Calculated properties

Q: What does r2SCAN give for polar orthorhombic (Pca21) ZrO2 with Sr on 3.12% of the cation sites and compensating vacancies on 1.56% of the O sites (unstressed, one Zr31SrO63 SQS, uniform polarization inversion, polar → tetragonal → reversed polar) (remark: the same calculation in r2SCAN+rVV10 missed its lab check; real films switch at far lower fields)?
A: The Ec (intrinsic, max. path slope, forward) is 8.0 MV/cm and the Ec,int from the path's maximum slope, backward direction is 4.5 MV/cm.

Q: What does rev-vdW-DF2 give for an antiparallel bilayer of CdI2-type PbCl2 on InSe in AbbA AcB stacking (stacking listed bottom to top, anions in uppercase, layers strained to a common in-plane lattice constant) (remark: not checked against measurements; sensitive to the choice of valence shells)?
A: The total energy relative to the AbbA BaC-stacked bilayer is 74.11 meV per unit cell and the van der Waals gap (distance between facing atomic planes) is 3.699 Å.

Task: estimate the r2SCAN result for zinc in an interstitial position in alpha-Si3N4 (remark: the spin is unsure; a lower state may be missing).
Answer: N_unpaired (q = +2) 0.0, N_unpaired (q = +1) 1, N_unpaired (q = 0) 0.0 and on-site magnetic moment of Zn in the +1 charge state, integrated over the PAW sphere 0.40 Bohr magnetons

Task: estimate the scalar-relativistic CCSD(T) result for a pair of neutral Ne atoms in vacuum (lowest-energy state found, zero impact parameter, as a function of c.m. collision energy) (remark: the same calculation in r2SCAN missed its lab check on noble gases' repulsion below 80 eV).
Answer: minimum interatomic separation R_min in a collision at 1000 eV 0.308 Å and minimum interatomic separation R_min in a collision at 3000 eV 0.1763 Å

Task: estimate the LDA result for polar orthorhombic (Pca21) HfO2 with Dy on 6.25% of the cation sites and compensating vacancies on 1.56% of the O sites (cell and ions relaxed to zero stress, single Hf30Dy2O63 SQS cell) (remark: not checked against measurements).
Answer: mean electronic dielectric constant 5.10

Task: estimate the dielectric-dependent range-separated hybrid r²SCAN result for an extra O atom on the surface of free-standing puckered monolayer GeS (remark: the defect holds the carrier little better than the perfect sheet does; the same atoms are lower as another defect; one charge is never the lowest in HSE06 (negative U); such values missed their lab check).
Answer: (+/0) thermodynamic transition level above the valence band edge 0.00 eV, (+/0) thermodynamic transition level below the conduction band edge 3.46 eV and CTL (+1/0) w.r.t. vacuum -6.14 eV

Task: estimate the LAK on r²SCAN geometries result for an In atom (neighbours O at 2.01, 2.16, 2.17, 2.22 and 2.29 Å; nearest metal In at 3.25 Å; 4.72 Å from the defect) at an O vacancy holding one H (charge 0; as H on metal; the missing O was bonded to 2 In and 1 Ga; nearest metals Ga at 1.7 Å, In at 2.6 Å, Ga at 2.9 Å, Zn at 3.2 Å and Ga at 3.5 Å) in a-InGaZnO4 at a low density of 5.53 g/cm³ (remark: not checked against measurements; a learned potential made the glass; it may ionize in a larger cell; the isotropic part lacks core polarization; this form is never the stable one in HSE06).
Answer: ¹¹⁵In isotropic hyperfine coupling constant 137 MHz, principal ¹¹⁵In hyperfine coupling constant of least magnitude 134 MHz, principal ¹¹⁵In hyperfine coupling constant of intermediate magnitude 135 MHz and principal hyperfine parameter Aii of ¹¹⁵In (largest in magnitude) 142 MHz

Q: What does HSE06 on r²SCAN geometries give for an O atom (bonded to 1 In and 2 Ga; 3.83 Å from the defect) at interstitial H (charge -1; as a hydroxyl; nearest metals Ga at 2.5 Å, In at 2.6 Å, Ga at 2.6 Å, In at 2.8 Å and Ga at 2.9 Å) in amorphous In-Ga oxide (In:Ga = 1:2) (remark: such values missed their lab check; a learned potential made the glass; metals trap two of the electrons, and in HSE06 such forms are almost never as stable as charge +1; includes a lasting rearrangement of the glass)?
A: The nuclear quadrupole coupling constant C_Q of ¹⁷O is 5.93 MHz.

Q: What does r²SCAN ΔSCF on r²SCAN+rVV10 geometries give for a Si atom (in HI2Si; bonded to H and 2 I, and to O of the surface) of reacted SiH2I2 (split into HI2Si (on O) and H (on Si)) on dried amorphous SiO2, with strained, exposed Si and 1.4 free OH per nm² (coverage 0.69 per nm²) (remark: not checked against measurements; one small patch, and a learned potential made the glass; the surface is metastable, as it has a lower form; other products may be lower)?
A: The Si 2p3/2 binding energy minus that of Si coordinated by 2 H and 2 I in gas-phase SiH2I2 is -0.10 eV, the initial-state contribution to the Si 2p3/2 core-level shift relative to Si bonded to 2 H and 2 I in gas-phase SiH2I2 is 0.52 eV and the final-state (relaxation) contribution to the Si 2p3/2 binding-energy shift vs Si bound to 2 H and 2 I in gaseous SiH2I2 is -0.62 eV.

Q: What does RPA@PBEsol//r²SCAN+rVV10 give for HCl on a clean silicon (100) surface, p(2×2) reconstruction with asymmetric (buckled) dimers (molecular adsorption, coverage 0.85 nm⁻²) (remark: not checked against measurements; at best metastable, as a reacted form is lower in r2SCAN+rVV10)?
A: The adsorbate binding energy Eb (more negative = stronger binding) is -0.21 eV.

Q: What does ωB97M-V/SMD//B3LYP-D4 give for the third saddle point along the reaction path for In–P bond rupture by H2SO4 in water-solvated In(OH)2(H2O)-PH2 (cluster model for InP) (3 further explicit waters, etchant at 1 mol/L, its parts already together, a path on which the metal first binds the new group; at this point: In-P breaks)?
A: The WBI(In–P_leaving) is 0.11, the charge of the central In in Knizia's intrinsic atomic orbital scheme is 1.60 e and the IAO charge on the leaving P is 0.08 e.

Q: What does B2GP-PLYP-D3(BJ)//ωB97X-D3(BJ) give for CH3CHF → CH3CF + H (gas phase) (parent molecule: 1-fluoroethyl radical) (remark: not checked against measurements)?
A: The bond dissociation energy at 0 K is 3.80 eV.